First-principles data

amorphous-state GaF3, ligand transfer F* + SiCl4 → Cl* + SiFCl3, which hands Cl to a top Ga atom (originally bonded to 5 F), surface area of 1.39 nm² per cell by transition-state theory on rev-vdW-DF2//r2SCAN+rVV10 (remark: r2SCAN+rVV10 missed its lab check on barriers; one site of one small amorphous model) -> log10 of the rate per vacant site in s⁻¹ for barrier crossing from the gas phase, 1 Torr and 150 °C 0.0, log10 of the rate per vacant site in s⁻¹ for barrier crossing from the gas phase, 1 Torr and 250 °C 0.1, log10 of the rate per vacant site in s⁻¹ for barrier crossing from the gas phase, 1 Torr and 350 °C 0.2, log10 of the kinetic constant in s⁻¹ for the adsorbed molecule passing over the barrier at 150 °C 6.4, log10 of the kinetic constant in s⁻¹ for the adsorbed molecule passing over the barrier at 250 °C 7.4, log10 of the kinetic constant in s⁻¹ for the adsorbed molecule passing over the barrier at 350 °C 8.0
cubic CZr [Fm-3m, #225], under uniaxial tension along [100], all other stress components relaxed by RPBE (remark: past the first instability in r2SCAN) -> true stress at 10% elongation 23.2 GPa, true stress at 12.5% elongation 25.4 GPa, true stress at 15% elongation 26.8 GPa, true stress at 17.5% elongation 27.5 GPa, true stress at 20% elongation 27.7 GPa, true stress at 22.5% elongation 27.4 GPa
the aqueous cleavage of the Zn-O bond of Zn(OH)(H2O)2-OZn(OH)(H2O)2 (a cluster model of an oxide of In, Ga, Zn or Sn, such as IGZO or ITO) by two HF, 3 further explicit waters, etchant at 1 mol/L, its parts already together, an alternative to the lowest path found, a path on which the metal first binds the new group by ωB97M-V/SMD//B3LYP-D4 (remark: this method missed its lab check; the metal has fewer neighbors than in many solids, so may react far more easily than its film; the metal may hold too few waters; ωB97M-V's barriers on metals are below measured ones; forms with a further bridge, which can be much lower, were left out) -> maximum Gibbs energy rise from the reactants or any minimum to a later transition state at 25 °C 45.1 kJ mol⁻¹
TiB2 [P6/mmm], Li migration by the interstitial mechanism by DFT (r2SCAN) (remark: not checked against measurements) -> migration barrier within the (001) plane 0.35 eV, Em (3D) 1.79 eV
In_Ga-doped α-Ga2O3 (R-3c) at 3.12% Ga-site occupancy (1.3×10^21 cm^-3), neutral dopants in a periodic supercell, undoped r2SCAN lattice parameters, without SOC by HSE06 on r2SCAN geometries (remark: not checked against measurements) -> dopant-induced energy shift of the lowest-lying state split from the valence-band edge -0.072 eV, Bloch spectral weight of the lowest level of the split VBM 16 %, doping-induced shift of the second-lowest VBM-derived level 0.018 eV, spectral weight of the second-lowest VBM-derived level 78 %
monoclinic HfO2 [P21/c], Nb on Hf's site next to interstitial H, net spin 0 μB at charge +2 and 1 μB at charge +1, in a metastable form at charge +1 by HISS (remark: the pair isn't bound at some charges; such values missed their lab check) -> vertical emission energy for radiative electron capture at charge state +2 1.63 eV, vertical defect-to-conduction-band transition energy, initial charge +1 3.64 eV
interstitial Ag atom in organosilicate glass (SiCOH) with CH3:Si = 1:1, averaged over the lowest-energy site in each cell by DFT (r2SCAN) (remark: not checked against measurements; the glass is a bond-switching model; inside a band) -> transition level ε(2+/+) measured from the VBM -1.11 eV
CH3 on the Co/Si-terminated CoSi(100) surface at an initial Si adatom coverage of 13.7 nm⁻², in-plane cell area 1.17 nm² by r2SCAN+rVV10//rev-vdW-DF2 (remark: the same calculation in rev-vdW-DF2 missed its lab check on clean surfaces; the slab's lower magnetic state isn't used) -> adsorption energy, with more negative values meaning stronger binding -2.77 eV, change in E_ads with respect to the pristine surface (positive = less strongly bound) -0.50 eV
rutile-phase TiO2 containing 1 Er and 1 Ta in place of Ti atoms per 16 formula units, most stable configuration found, cell and ions fully relaxed, Cm symmetry by r2SCAN+rVV10 (remark: not checked against measurements; the rutile cell can't hold a distortion that may lower it; 4f levels left out) -> O character of the VBM 0.97, titanium character of the conduction-band-edge states 0.88, oxygen character of the conduction-band-edge states 0.06, tantalum character of the conduction-band-edge states 0.06
gaseous TaCl4(OH), name: tetrachloro(hydroxo)tantalum by G0W0@ωB97X-D3(BJ)//ωB97X-D3(BJ) (remark: not checked against measurements) -> binding energy of occupied level 1 counted down from the HOMO, degenerate levels counted once 11.4 eV, binding energy of occupied level 2 counted down from the HOMO, degenerate levels counted once 11.8 eV, binding energy of occupied level 3 counted down from the HOMO, degenerate levels counted once 12.1 eV, binding energy of occupied level 4 counted down from the HOMO, degenerate levels counted once 12.5 eV, binding energy of occupied level 5 counted down from the HOMO, degenerate levels counted once 13.1 eV, binding energy of occupied level 6 counted down from the HOMO, degenerate levels counted once 13.3 eV
initially clean GaAs(110) after adsorption of 2.2 O atoms per nm², removal of one surface atom as AsO(g), surface area of 1.35 nm² per cell by r2SCAN+rVV10 (remark: not checked against measurements; a rebuilt layer, which a real surface needn't reach; an upper bound) -> E_removal (easiest site found, any ligands from the surface) 4.64 eV
rock-salt MgO, interstitial aluminum (Al_{i}), charge state +1, free-carrier scattering neglected by PBEsol (partly with r2SCAN force constants) + T-matrix and Boltzmann transport (remark: the same calculation in r2SCAN missed its lab check on dopants that give free carriers; the defect's scattering is probably a little low) -> phononic thermal conductivity at 300 K with 1 × 10¹⁷ defects per cubic centimeter 54.2 W m⁻¹ K⁻¹, κL at 300 K with 1 × 10¹⁸ defects/cm³ 53.6 W m⁻¹ K⁻¹, phonon thermal conductivity at 300 K and a defect density of 1 × 10¹⁹ cm⁻³ 48.8 W m⁻¹ K⁻¹, lattice thermal conductivity at 300 K for a defect concentration of 1 × 10²⁰ cm⁻³ 30.1 W m⁻¹ K⁻¹, phonon thermal conductivity at 300 K and a defect density of 1 × 10²¹ cm⁻³ 11.5 W m⁻¹ K⁻¹